## Li4Ba4Bi3Sb in I4mm
HSE results
mass density: 5.718 g/cm³
mean nearest-neighbour distance: 3.129 angstrom
lattice constant a: 7.080 angstrom
lattice constant c: 15.36 angstrom
mean separation ⟨d⟩ between bismuth and its 4 closest neighbors: 2.992 angstrom
mean separation ⟨d⟩ between antimony and its 4 closest neighbors: 2.941 angstrom

## SrCuO6I in P312
r2SCAN+D4 results
remark: doubtful: it includes the strain energy of another functional's geometry
ΔE$_f$: -1.27 eV per atom

## TiWMoAl$_9$ in Fmm2, neutral Al monovacancy (next to 8 Al, 2 Mo and 2 Ti), pure-element reservoirs, 36-atom supercell
PET-MAD-S 1.6 (machine-learned potential) results
E$_{form}$: 1.86 eV

## In2Ga4AsSb5 in P3m1, Se substituting for Sb (site 3 of 5), 1 in 15
r²SCAN results
remark: doubtful
energy of substitution: -0.59 eV

## Au$_5$Ag$_7$ in Pmm2, neutral interstitial Au, 36-atom supercell, Ag-rich conditions
r²SCAN results
E$_{form}$: 3.45 eV

## YZr2N3 in I4/mmm, O substituting for N (next to 1 Y and 5 Zr), 1 in 15
r2SCAN+rVV10 results
remark: doubtful
energy of substitution: -1.69 eV

## HfIr$_2$Zn(110) slab in Fm$\bar{3}$m, film thickness 4.4 Å
optB86b-vdW results
remark: doubtful: it includes the strain energy of another functional's geometry
surface formation energy: 2.20 J/m²

## Ba2TeH2 in I4/mmm
GGA-PBEsol results
remark: doubtful
hole conductivity effective mass (directional harmonic mean): 0.440 m_e

## RbNiBr3 in P63/mmc
optPBE-vdW results
remark: not the ground state; doubtful: it includes the strain energy of another functional's geometry
ΔE$_f$: -1.22 eV per atom

## MgZn3Se4 in P-43m, Sb substituting for Se, 1 in 16
SevenNet-l3i5 (machine-learned potential) results
energy of substitution: 2.12 eV

## MgVO$_2$ in I4$_1$/amd, Mg-site Na, 1 of 8 replaced
SOGGA11-X results
cell spin magnetic moment: 1 μB
maximum atom-resolved spin moment: 2.635 μB

## ordered BaIn$_{3.5}$Al$_{0.5}$ in P$\bar{4}$m2, neutral interstitial H atom, pure-element reservoirs, 40-atom supercell
r²SCAN results
E$_{form}$: 0.29 eV